LAK run on (0 0 1) rock-salt yttrium(III) nitride surface (Fm3̄m, #225), 9.7 Å film finished: electron affinity (EA) = 2.55 eV
r²SCAN run on (1 0 0) orthorhombic TaW surface (Cmmm, #65), 6.5 Å film finished: calculated bandgap energy = 0.00 eV
r²SCAN run on ReNCl4 (I4), neutral Re vacancy, 24-atom cell finished: calculated energy gap between occupied and unoccupied states = 0.334 eV
LDA run on (1 1 0) cubic VPtSi surface (F4̄3m, #216), 6.1 Å film finished: total magnetic moment per atom = 0.21 μB per atom